Calculated properties

compound & method & result \\
\hline
Ru (101̄1) GB with S at both interstitial site 1 and the small-volume substitutional site & r2SCAN (our DFT code, relaxing) & E_seg per defect -1.25 eV; γGB -2.44 J/m^2; excess volume Vex 2.13 Å; grain boundary specific resistivity 1.304 fΩ m² \\
O/Y(0001) at +3% strain & PET-MAD (a learned potential) & adsorption energy of oxygen at a coverage of 1/4 ML -7.42 eV; incremental adsorption energy of O from 1/4 to 1/2 ML coverage -7.28 eV; oxygen adsorption energy for the coverage step from 1/2 to 1 ML -7.35 eV; vertical vibrational frequency of oxygen at a coverage of 1/4 monolayer 195 cm-1 \\
S jump between two O neighbors of Si⁴⁺ around site 128 in oxygen-deficient amorphous SiO₂ (one O vacancy, Si-O-Si = 166° and 131°) & HSE06 hybrid DFT & formation energy E_f relative to the atom in bulk crystalline Si 0.0822 eV; E_final − E_initial for the jump -0.273 eV; Em 2.11 eV \\
Mo Σ5(310) GB (C_i at site 1, C_i at site 2, C_Mo at the compressed site) & PET-MAD (a learned potential) & E_seg per defect -1.12 eV; γGB -1.77 J/m^2; excess volume Vex 1.29 Å \\
substitutional P on Si site 9 (4 Ti, 1 Ge and 1 Si neighbors) in the amorphous Ti₀.₅₀(Si,Ge)0.50 contact layer on Si₀.₅Ge₀.₅ (sample 6) & HSE06 + SOC & segregation energy ΔE_seg vs. bulk -1.49 eV; electron injection barrier shift -0.0122 eV \\
O–Si⁴⁺–O hop of Xe around site 60 (∠Si–O–Si = 133° and 140°) in model A of a-SiO₂ & HSE06 (VASP, on a learned potential's structure) & formation energy E_f relative to the atom in bulk crystalline Si -7.09 eV; E_final − E_initial for the jump 0.810 eV \\
chemisorbed O on 1 ML Co/Re(0001) strained by -3% & r2SCAN (VASP, four layers) & adsorption energy of oxygen at a coverage of 1/4 ML -3.06 eV; incremental adsorption energy of O from 1/4 to 1/2 ML coverage -2.46 eV; oxygen adsorption energy for the coverage step from 1/2 to 1 ML -1.49 eV \\
In substituting for Ge in plane 1 (site 3, 2 Ge and 2 Si neighbors) at the a-Ti₀.₅₀(Si,Ge)0.50/Si₀.₅Ge₀.₅ interface, sample 7 & HSE06 + SOC & segregation energy ΔE_seg vs. bulk -1.24 eV; electron injection barrier shift 0.383 eV \\
As migration along Si²⁺–O–Si⁴⁺ at a rough Si(001)/SiO₂ interface (across 27, Si–O–Si bond angle 160°) & PET-MAD (a learned potential) & E_final − E_initial for the jump 0.279 eV; Em 0.833 eV \\
a Σ5(310) grain boundary in Mo with O in hole 1 & LDA (CP2K, unrelaxed, basis: double-ζ polarised) & grain boundary specific resistivity 0.9472 fΩ m² \\
Pt hopping along O-Si⁴⁺-CH2(for O) at a Si(110)/SiO2 interface, model G (around 37: Si-O-Si 158° and 150°) at -0.1% strain & PET-MAD (a learned potential) & E_final − E_initial for the jump -0.811 eV; Em 0.431 eV \\
oxygen on a monolayer of Pt on Pd(111) at +5% strain & PET-MAD (a learned potential) & adsorption energy of oxygen at a coverage of 1/4 ML -2.42 eV; incremental adsorption energy of O from 1/4 to 1/2 ML coverage -1.83 eV; oxygen adsorption energy for the coverage step from 1/2 to 1 ML -0.801 eV; vertical vibrational frequency of oxygen at a coverage of 1/4 monolayer 380 cm-1 \\
oxygen adsorbed on a Ni bilayer on Co(0001) at a strain of +3% & the mean of r2SCAN and BEEF-vdW & adsorption energy of oxygen at a coverage of 1/4 ML -2.59 eV; incremental adsorption energy of O from 1/4 to 1/2 ML coverage -1.72 eV; oxygen adsorption energy for the coverage step from 1/2 to 1 ML -0.309 eV; energy change on swapping the surface and subsurface layers under oxygen 0.00 eV atom⁻¹ \\
Σ5 twist (100) grain boundary in Cu with its tight atom taken out, in a 2-fold cell & PET-MAD (a learned potential) & E_seg per defect -0.0734 eV; γGB 1.09 J/m^2; excess volume Vex 0.395 Å \\
B-on-Si substitution with 6 Ti and 1 Si neighbours in the film of the a-Ti₀.₅₀Si₀.₅₀-on-Si contact (site 10, sample 17) & r2SCAN (VASP, relaxed) & segregation energy ΔE_seg vs. bulk -0.662 eV; electron injection barrier shift 0.0113 eV; volume increase due to the dopant -7.74 Å3 \\
sample 14 of the contact of amorphous Ti₀.₅₀Si₀.₅₀ on silicon with Si replaced by As at plane 4, site 4 (4 Si neighbours) & r2SCAN (our DFT code, on VASP's structure) & segregation energy ΔE_seg vs. bulk -0.314 eV; electron injection barrier shift -0.450 eV \\
Sb for Si in plane 3 (site 3, with 4 Si as neighbours) at a contact of amorphous Ni0.50Si0.50 on Si, sample 4 & r2SCAN meta-GGA & volume increase due to the dopant 8.53 Å3; residual energy after dopant removal 0.00079 eV; magnitude of the residual volume change after removing the dopant 0.060 Å3 \\
-1.2%-strained Si(110)/SiO₂ interface model A with Sb migrating across site 19 on the Si³⁺–O–Si⁴⁺ path (θ(Si–O–Si) = 143°) & HSE06 (VASP, on relaxed structures) & formation energy E_f relative to the atom in bulk crystalline Si 4.12 eV; E_final − E_initial for the jump -1.82 eV; Em 0.196 eV \\
oxygen on Pd(111) at +1% strain & BEEF-vdW (VASP, free layers: 2, k points: 12, layers: 5) & adsorption energy of oxygen at a coverage of 1/4 ML -1.18 eV; work function shift at 1/4 ML coverage 0.59 eV \\
O₂ on Re(0001) precovered with 1/2 ML O under -4.9% strain & PET-MAD (a learned potential) & activation barrier for dissociation of O₂ 0.00 eV; reaction energy for dissociative O₂ adsorption -7.52 eV \\
sample 4 of the contact of amorphous Ti₀.₃₃Si₀.₆₇ on silicon with Si replaced by S at plane 2, site 4 (4 Si neighbours) & r2SCAN (VASP, relaxed) & segregation energy ΔE_seg vs. bulk -1.47 eV; electron injection barrier shift -0.604 eV; volume increase due to the dopant -1.89 Å3 \\
Si hopping along Si⁴⁺-O-Si⁴⁺ in amorphous SiO2 with an oxygen vacancy (across 47: Si-O-Si 167°) & PET-MAD (a learned potential) & formation energy E_f relative to the atom in bulk crystalline Si 3.68 eV; E_final − E_initial for the jump -0.255 eV \\
Si hopping along Si²⁺-O-C(for Si³⁺) at a Si(110)/SiO2 interface, model D (across 12: Si-O-Si 134°) at +4.0% strain & PET-MAD (a learned potential) & formation energy E_f relative to the atom in bulk crystalline Si 1.56 eV; E_final − E_initial for the jump -1.26 eV \\
Sb for Si in plane 3 (site 2, with 1 Ge and 3 Si as neighbours) at a contact of amorphous Ti0.33(Si,Ge)0.67 on Si0.5Ge0.5, sample 4 & PET-MAD (a learned potential, unrelaxed) & segregation energy ΔE_seg vs. bulk -0.187 eV \\
O₂ on 1 ML Au/Ta(110) (clean surface, +8% strain) & PET-MAD (a learned potential, free layers: 2, layers: 4) & activation barrier for dissociation of O₂ 0.00 eV; reaction energy for dissociative O₂ adsorption -7.86 eV \\
C-on-Si substitution with 3 Ni and 2 Si neighbours in the film of the a-Ni₀.₅₀Si₀.₅₀-on-Si contact (site 2, sample 3) & r2SCAN (VASP, relaxed, force limit: 0.015) & segregation energy ΔE_seg vs. bulk 0.228 eV; electron injection barrier shift -0.115 eV; volume increase due to the dopant -8.85 Å3 \\
In for Si in plane 2 (site 2, with 4 Si as neighbours) at a contact of amorphous Ti0.33Si0.67 on Si, sample 4 & a tunnelling model on r2SCAN (VASP, relaxed, spin orbit: False) & base-10 logarithm of the contact resistivity in Ω·cm² -9.25 \\
compound H₃Si–OSi(OH)₃ & MP2 (PySCF, basis: jun-cc-pV(Q+d)Z) & Si–O BDE 6.080 eV; reaction energy with atomic fluorine -0.726 eV \\
sample 7 of the contact of amorphous Ti₀.₅₀Si₀.₅₀ on silicon with Si replaced by Ga at plane 5, site 1 (4 Si neighbours) & PET-MAD (a learned potential, unrelaxed) & segregation energy ΔE_seg vs. bulk 0.0216 eV \\
second configuration of the Cu Σ5(310) GB with interstitial S at site 2 & PET-MAD (a learned potential) & E_seg per defect -1.47 eV; γGB 0.113 J/m^2; excess volume Vex 0.939 Å \\
O/V(110) at -4.8% strain & PET-MAD (a learned potential) & adsorption energy of oxygen at a coverage of 1/4 ML -6.43 eV; incremental adsorption energy of O from 1/4 to 1/2 ML coverage -5.30 eV; oxygen adsorption energy for the coverage step from 1/2 to 1 ML -4.07 eV; vertical vibrational frequency of oxygen at a coverage of 1/4 monolayer 553 cm-1 \\
sample 4 of the Se-doped amorphous Ti₀.₅₀(Si,Ge)0.50 contact on Si₀.₅Ge₀.₅ (dopant replacing Si at film site 2, next to 5 Ti and 2 Si) & r2SCAN (VASP, relaxed) & segregation energy ΔE_seg vs. bulk -1.78 eV; electron injection barrier shift 0.120 eV; volume increase due to the dopant 9.69 Å3 \\